Simulation summary

r²SCAN run on Ba3O (No. 67), (110) facet, 12.0 Å film finished: average nearest-neighbor distance = 2.864 angstrom, film thickness (nucleus to nucleus) = 11.13 angstrom, shortest interatomic contact = 2.249 angstrom
r²SCAN run on In7Pd2Sc (No. 139), (100) facet, 9.0 Å film finished: average nearest-neighbor distance = 2.800 angstrom, film thickness (nucleus to nucleus) = 7.513 angstrom, shortest interatomic contact = 2.602 angstrom
r²SCAN run on Zr8N2O (No. 12), (010) facet, 3.8 Å film finished: average nearest-neighbor distance = 2.122 angstrom, film thickness (nucleus to nucleus) = 3.035 angstrom, shortest interatomic contact = 2.076 angstrom
r²SCAN run on Ag3Sc2Mg2 (No. 166), (0001) facet, 21.3 Å film finished: average nearest-neighbor distance = 2.772 angstrom, film thickness (nucleus to nucleus) = 19.93 angstrom, shortest interatomic contact = 2.691 angstrom
HSE06 run on ordered Mg0.5Cd0.5Se0.5Te0.5 (No. 160), (11-20) facet, 4.4 Å film finished: average nearest-neighbor distance = 2.586 angstrom, film thickness (nucleus to nucleus) = 2.990 angstrom, shortest interatomic contact = 2.496 angstrom
r²SCAN run on La5NS4 (I4/mmm), (110) surface, 11.5 Å film finished: average nearest-neighbor distance = 2.699 angstrom, film thickness (nucleus to nucleus) = 8.992 angstrom, shortest interatomic contact = 2.320 angstrom
r²SCAN run on In3NiCa3Ge2 (No. 189), (10-10) facet, 12.6 Å film finished: average nearest-neighbor distance = 2.868 angstrom, film thickness (nucleus to nucleus) = 11.45 angstrom, shortest interatomic contact = 2.782 angstrom
PBEsol run on In2Te, (110) film, about 12 Å thick, with Ag for the outermost In finished: average nearest-neighbor distance = 2.884 angstrom, thickness between the outermost atoms = 11.63 angstrom, first-neighbor distance from a substitutional site to the film's host atoms = 2.768 angstrom
HSE06 run on SnPbSSe (No. 8), (010) facet, 6.3 Å film finished: average nearest-neighbor distance = 2.584 angstrom, film thickness (nucleus to nucleus) = 4.049 angstrom, shortest interatomic contact = 2.339 angstrom
r²SCAN run on TiGa (I41/amd), (001) surface, 14.4 Å film finished: average nearest-neighbor distance = 2.586 angstrom, film thickness (nucleus to nucleus) = 11.88 angstrom, shortest interatomic contact = 2.479 angstrom
r²SCAN run on ruthenium(IV) oxide (No. 12), (001) facet, 10.8 Å film finished: average nearest-neighbor distance = 1.923 angstrom, film thickness (nucleus to nucleus) = 11.02 angstrom, shortest interatomic contact = 1.887 angstrom
PBEsol run on Sn2Cd2MgSe5 (No. 160), (11-20) facet, 8.1 Å film finished: average nearest-neighbor distance = 2.656 angstrom, film thickness (nucleus to nucleus) = 6.932 angstrom, shortest interatomic contact = 2.568 angstrom
r²SCAN run on Ni2Pd4Ge2Si (No. 38), (010) facet, 16.3 Å film finished: average nearest-neighbor distance = 2.401 angstrom, film thickness (nucleus to nucleus) = 14.94 angstrom, shortest interatomic contact = 2.284 angstrom
HSE06 run on IrFr3F6 (No. 225), (110) facet, 13.6 Å film finished: average nearest-neighbor distance = 2.305 angstrom, film thickness (nucleus to nucleus) = 12.57 angstrom, shortest interatomic contact = 1.992 angstrom
PBEsol run on GaFeMn (No. 107), (110) facet, 9.2 Å film (remark: doubtful) finished: average nearest-neighbor distance = 2.387 angstrom, film thickness (nucleus to nucleus) = 7.962 angstrom, shortest interatomic contact = 2.327 angstrom
PBEsol run on NiTi3, slab model of the (001) surface, about 8 Å thick, with Cu for the outermost Ni finished: average nearest-neighbor distance = 2.501 angstrom, thickness between the outermost atoms = 6.163 angstrom, first-neighbor distance from a substitutional site to the film's host atoms = 2.509 angstrom
PBEsol run on CoPt2 (I41/amd), (110) surface, 6.7 Å film finished: average nearest-neighbor distance = 2.522 angstrom, film thickness (nucleus to nucleus) = 5.202 angstrom, shortest interatomic contact = 2.440 angstrom
HSE06+D3 run on MgPb2I6 (C2/m), sheet, 1 layer finished: average nearest-neighbor distance = 3.060 angstrom, thickness between the outermost atoms = 3.862 angstrom, a-axis lattice constant = 4.424 angstrom, b lattice parameter = 23.46 angstrom
r²SCAN run on LaGa3Al (I4mm), (100) surface, 4.5 Å film finished: average nearest-neighbor distance = 2.761 angstrom, film thickness (nucleus to nucleus) = 2.736 angstrom, shortest interatomic contact = 2.621 angstrom
r²SCAN run on Al4CuNi4Pt (No. 38), (010) facet, 7.6 Å film finished: average nearest-neighbor distance = 2.470 angstrom, film thickness (nucleus to nucleus) = 6.044 angstrom, shortest interatomic contact = 2.402 angstrom
r²SCAN run on Zn3Zr2 (No. 43), (100) facet, 6.9 Å film finished: average nearest-neighbor distance = 2.644 angstrom, film thickness (nucleus to nucleus) = 5.819 angstrom, shortest interatomic contact = 2.463 angstrom
r²SCAN run on ordered Hg0.5Zn0.5Se0.5Te0.5 (No. 156), (11-20) facet, 6.4 Å film finished: average nearest-neighbor distance = 2.569 angstrom, film thickness (nucleus to nucleus) = 5.102 angstrom, shortest interatomic contact = 2.410 angstrom
r²SCAN run on CuNiSb2 (No. 164), (11-20) facet, 14.2 Å film finished: average nearest-neighbor distance = 2.538 angstrom, film thickness (nucleus to nucleus) = 12.24 angstrom, shortest interatomic contact = 2.476 angstrom
r²SCAN+rVV10 run on PtSn2Se6 (No. 162), freestanding sheet, 2 layers finished: average nearest-neighbor distance = 2.556 angstrom, thickness between the outermost atoms = 9.120 angstrom, mean interlayer distance = 6.139 angstrom